Computed values

At the r²SCAN+rVV10 level, the removal of one surface atom as InH3(g) on initially bare InP(110), after adsorbing 2.7 H per nm² (1.47 nm² cell) (remark: not checked against measurements; an upper bound) shows an energy required for removal at the least strongly held site found, any ligands being taken from the surface of 3.95 eV.
According to r²SCAN+rVV10, the removal of one surface atom as SiCl(g) on Cl-exchanged OH,H-co-terminated Si(100)-(2×1) (one OH and one H per dimer, every OH on the same side of the row) with 1.7 OH per nm² converted to Cl (A = 1.18 nm² per surface cell) (remark: not checked against measurements; an upper bound) has an energy required for removal at the least strongly held site found, any ligands being taken from the surface of 6.25 eV.
According to rev-vdW-DF2//r²SCAN+rVV10, the removal of one surface atom as GaF3(g) on OH-terminated β-Ga₂O₃(010) (5.8 terminal and 5.8 bridging groups per nm²) after exchange of 2.9 OH groups per nm² for fluorine (A = 1.37 nm² per surface cell) (remark: not checked against measurements; an upper bound) has an energy required for removal at the least strongly held site found, any ligands being taken from the surface of 5.74 eV.
According to r²SCAN+rVV10, the removal of one surface atom as ZrCl4(g) on initially bare m-ZrO₂(-111) after substitution of 1.5 O/nm² by 2 Cl per O removed (A = 1.33 nm² per surface cell) (remark: not checked against measurements; an upper bound) has an energy required for removal at the least strongly held site found, any ligands being taken from the surface of 8.75 eV.
According to r²SCAN+rVV10, the removal of one surface atom as H2O(g) on structurally rearranged OH-functionalized amorphous Al₂O₃ that has adsorbed 3.6 HCl molecules per square nanometer (A = 1.11 nm² per surface cell) (remark: not checked against measurements; a rebuilt layer, which a real surface needn't reach; an upper bound; one patch of a glass that a learned potential made) has an energy required for removal at the least strongly held site found, any ligands being taken from the surface of 1.25 eV.
According to RPBE//r²SCAN+rVV10, the removal of one surface atom as Ru(g) on N-covered Ru(0001) at a coverage of 15.9 N atoms/nm², starting from the clean surface (A = 0.76 nm² per surface cell) (remark: not checked against measurements; a rebuilt layer, which a real surface needn't reach; an upper bound) has an energy required for removal at the least strongly held site found, any ligands being taken from the surface of 6.81 eV.
At the rev-vdW-DF2//r²SCAN+rVV10 level, the removal of one surface atom as AlF3(g) on initially bare Al(110), after adsorbing 26.7 F per nm² (0.90 nm² cell) (remark: not checked against measurements; a rebuilt layer, which a real surface needn't reach; an upper bound) shows an energy required for removal at the least strongly held site found, any ligands being taken from the surface of 3.50 eV.
According to r²SCAN+rVV10, the removal of one surface atom as HfBr4(g) on rearranged form of bare monoclinic HfO2(001), after adsorbing 8.5 HBr per nm² (1.05 nm² cell) (remark: not checked against measurements; a rebuilt layer, which a real surface needn't reach; an upper bound) has an energy required for removal at the least strongly held site found, any ligands being taken from the surface of 2.08 eV.
At the rev-vdW-DF2//r²SCAN+rVV10 level, the removal of one surface atom as GeO(g) on initially bare Ge(100), with buckled dimers (p(2×2)), after adsorbing 18.8 O per nm² (1.28 nm² cell) (remark: not checked against measurements; a rebuilt layer, which a real surface needn't reach; an upper bound) shows an energy required for removal at the least strongly held site found, any ligands being taken from the surface of 3.12 eV.
At the rev-vdW-DF2//r²SCAN+rVV10 level, the removal of one surface atom as AlCl3(g) on Cl-covered AlN(10-10) at a coverage of 13.0 Cl atoms/nm², starting from the clean surface (A = 0.93 nm² per surface cell) (remark: not checked against measurements; a rebuilt layer, which a real surface needn't reach; an upper bound) shows an energy required for removal at the least strongly held site found, any ligands being taken from the surface of 0.95 eV.
At the rev-vdW-DF2//r²SCAN+rVV10 level, the removal of one surface atom as GeBr4(g) on initially bare Si0.5Ge0.5(100), with buckled dimers (p(2×2)), after adsorbing 8.2 Br per nm² (1.23 nm² cell) (remark: not checked against measurements; a rebuilt layer, which a real surface needn't reach; an upper bound; one random arrangement of the alloy) shows an energy required for removal at the least strongly held site found, any ligands being taken from the surface of 2.95 eV.
At the rev-vdW-DF2//r²SCAN+rVV10 level, the removal of one surface atom as GaBr3(g) on otherwise bare amorphous InGaZnO₄ slab carrying 6.0 adsorbed HBr per nm² (A = 1.16 nm² per surface cell) (remark: not checked against measurements; a rebuilt layer, which a real surface needn't reach; an upper bound; one patch of a glass that a learned potential made) shows an energy required for removal at the least strongly held site found, any ligands being taken from the surface of 3.22 eV.
At the rev-vdW-DF2//r²SCAN+rVV10 level, the removal of one surface atom as Cu(g) on H-covered Cu(100) at a coverage of 1.0 H atoms/nm², starting from the clean surface (A = 1.01 nm² per surface cell) (remark: not checked against measurements; an upper bound) shows an energy required for removal at the least strongly held site found, any ligands being taken from the surface of 4.01 eV.
According to r²SCAN+rVV10, the removal of one surface atom as NF3(g) on F-covered TiN(100) at a coverage of 11.2 F atoms/nm², starting from the clean surface (A = 0.71 nm² per surface cell) (remark: not checked against measurements; an upper bound; the slab may be too thin) has an energy required for removal at the least strongly held site found, any ligands being taken from the surface of 13.39 eV.
According to RPBE//r²SCAN+rVV10, the removal of one surface atom as ZnF2(g) on initially bare wurtzite ZnO(10-10), after replacing 8.9 O per nm² by 2 F each (1.34 nm² cell) (remark: not checked against measurements; an upper bound) has an energy required for removal at the least strongly held site found, any ligands being taken from the surface of 2.16 eV.
According to r²SCAN+rVV10, the removal of one surface atom as H2O(g) on surface obtained by adsorbing 10.1 HBr per nm² on the bare (111) face of bixbyite-structured In₂O₃ (A = 1.78 nm² per surface cell) (remark: not checked against measurements; a rebuilt layer, which a real surface needn't reach; an upper bound) has an energy required for removal at the least strongly held site found, any ligands being taken from the surface of 1.22 eV.
At the rev-vdW-DF2//r²SCAN+rVV10 level, the removal of one surface atom as Mo(g) on N-covered Mo(100) at a coverage of 15.2 N atoms/nm², starting from the clean surface (A = 0.79 nm² per surface cell) (remark: not checked against measurements; a rebuilt layer, which a real surface needn't reach; an upper bound; r2SCAN+rVV10's magnetism here may be an artefact) shows an energy required for removal at the least strongly held site found, any ligands being taken from the surface of 6.66 eV.
According to rev-vdW-DF2//r²SCAN+rVV10, the removal of one surface atom as Ni(g) on initially bare Ni(100), after adsorbing 1.0 S per nm² (0.96 nm² cell) (remark: not checked against measurements; an upper bound; its electronic state is in doubt) has an energy required for removal at the least strongly held site found, any ligands being taken from the surface of 5.82 eV.
At the r²SCAN+rVV10 level, the removal of one surface atom as GaF3(g) on initially clean GaN(10-10) with 6.1 adsorbed HF molecules per nm² (A = 0.99 nm² per surface cell) (remark: not checked against measurements; an upper bound) shows an energy required for removal at the least strongly held site found, any ligands being taken from the surface of 7.24 eV.
According to r²SCAN+rVV10, the removal of one surface atom as PtBr2(g) on initially bare Pt(111), after adsorbing 15.0 Br per nm² (0.80 nm² cell) (remark: not checked against measurements; a rebuilt layer, which a real surface needn't reach; an upper bound) has an energy required for removal at the least strongly held site found, any ligands being taken from the surface of 2.54 eV.
According to RPBE//r²SCAN+rVV10, the removal of one surface atom as Pd(g) on Cl-covered Pd(110) at a coverage of 2.3 Cl atoms/nm², starting from the clean surface (A = 0.86 nm² per surface cell) (remark: not checked against measurements; an upper bound; its electronic state is in doubt; r2SCAN+rVV10's magnetism here may be an artefact) has an energy required for removal at the least strongly held site found, any ligands being taken from the surface of 3.24 eV.
At the RPBE//r²SCAN+rVV10 level, the removal of one surface atom as IrBr3(g) on initially bare Ir(111), after adsorbing 11.8 Br per nm² (0.76 nm² cell) (remark: not checked against measurements; a rebuilt layer, which a real surface needn't reach; an upper bound) shows an energy required for removal at the least strongly held site found, any ligands being taken from the surface of 1.40 eV.
At the RPBE//r²SCAN+rVV10 level, the removal of one surface atom as MgBr2(g) on initially bare MgO(100) with 2.8 O per nm² removed and 2 Br put in place of each (A = 1.41 nm² per surface cell) (remark: not checked against measurements; a rebuilt layer, which a real surface needn't reach; an upper bound) shows an energy required for removal at the least strongly held site found, any ligands being taken from the surface of 1.30 eV.
At the RPBE//r²SCAN+rVV10 level, the removal of one surface atom as Ni(g) on initially bare NiAl(110), after adsorbing 17.3 N per nm² (0.92 nm² cell) (remark: not checked against measurements; a rebuilt layer, which a real surface needn't reach; an upper bound) shows an energy required for removal at the least strongly held site found, any ligands being taken from the surface of 4.13 eV.